Simulation summary

compound & symmetry & case & method & remark & energy of formation [eV/atom] \\
\hline
rhombohedral Sc$_{4}$Y$_{4}$As$_{4}$Bi$_{3}$Sb & R3m & - & SCAN+rVV10 & doubtful: it includes the strain energy of another functional's geometry & -1.31 \\
cubic TiCu$_{5}$ & F-43m & - & optB88-vdW & - & -0.01 \\
L12 NbRu$_{3}$ & - & - & DFT (r2SCAN) & - & -0.15 \\
hexagonal La$_{2}$AgSi$_{3}$ & P-6m2 & - & DFT (PBEsol) & - & -0.66 \\
monoclinic ordered In$_{0.8}$Al$_{0.1}$Ga$_{0.1}$P$_{0.6}$Sb$_{0.4}$ & C2 & - & DFT (PBEsol) & - & -0.14 \\
monoclinic K$_{2}$HOCl & P2$_{1}$/m & - & DFT (r2SCAN) & - & -1.75 \\
trigonal Pb$_{2}$SnS$_{2}$Te & P-3m1 & - & SCAN+rVV10 & doubtful: it includes the strain energy of another functional's geometry & -0.45 \\
Sr6Zn5Al & Cmmm & - & DFT (r2SCAN) & - & -0.16 \\
orthorhombic ScInSi$_{2}$O$_{7}$ & Imma & - & DFT (r2SCAN) & - & -2.91 \\
monoclinic ordered AlAs$_{0.6}$P$_{0.2}$Sb$_{0.2}$ & Cm & - & MACE-MPA-0 (machine-learned potential) & - & -0.43 \\
tetragonal Sb$_{2}$Ga$_{2}$O$_{4}$SeS & I4mm & - & MACE-MPA-0 (machine-learned potential) & - & -1.25 \\
orthorhombic ordered Sc$_{0.2}$In$_{0.2}$Ga$_{0.2}$Al$_{0.4}$N & C222$_{1}$ & - & MS0 & doubtful: it includes the strain energy of another functional's geometry & -1.00 \\
Mg3Lu4Co2 & P2/m & - & DFT (PBEsol) & - & -0.15 \\
orthorhombic UWB$_{4}$ & Cmmm & - & DFT (PBEsol) & - & -0.51 \\
orthorhombic V$_{5}$InBC & Imm2 & - & DFT-LDA & doubtful: it includes the strain energy of another functional's geometry & -0.24 \\
CaPbBi2As2O12 & C2 & - & DFT (r2SCAN) & - & -1.45 \\
Ta6RhNi & Pm-3 & - & AM05 & doubtful: it includes the strain energy of another functional's geometry & -0.19 \\
AgBSe2 & P-1 & sheet, 1 layer & r2SCAN+D3(BJ) & - & 0.00 \\
tetragonal MgZr$_{2}$Ir$_{3}$ & P4/mmm & - & r2SCAN+SOC & - & -0.80 \\
NiZn2Al6 & P-62m & - & hybrid DFT (HSE06) & doubtful: it includes the strain energy of another functional's geometry & -0.14 \\
tetragonal HfZr$_{2}$CN$_{2}$ & I4/mmm & - & DFT (r2SCAN) & - & -1.71 \\
monoclinic CsLiCuAgBr$_{4}$ & C2 & - & DFT (PBEsol) & - & -1.07 \\
Zn3RuOs2F18 & P3 & - & DFT-LDA & doubtful: it includes the strain energy of another functional's geometry & -1.99 \\
tetragonal Fe$_{6}$Pt$_{3}$PdNi$_{2}$ & P4/mmm & - & DFT-LDA & - & -0.04 \\
hexagonal IrZn$_{2}$Ge & P6$_{3}$/mmc & - & DFT (r2SCAN) & - & -0.27 \\
Mg4Bi3 & I-43d & - & r2SCAN+SOC & - & -0.21 \\
PdSe6I2 & P-1 & - & r2SCAN+D3(BJ) & - & -0.19 \\
tetragonal BaInAlTe$_{4}$ & P4/nbm & - & hybrid DFT (HSE06) & - & -1.02 \\
monoclinic TaAgPt$_{3}$ & Cm & - & DFT (r2SCAN) & - & -0.45 \\
orthorhombic ordered CdS$_{0.25}$Te$_{0.75}$ & Pmn2$_{1}$ & - & hybrid DFT (HSE06) & doubtful: it includes the strain energy of another functional's geometry & -0.61 \\
hexagonal Pt$_{2}$B & P6$_{3}$/mmc & - & DFT (PBEsol) & - & -0.20 \\
YZr3Al8 & P3m1 & - & TM & doubtful: it includes the strain energy of another functional's geometry & -0.55 \\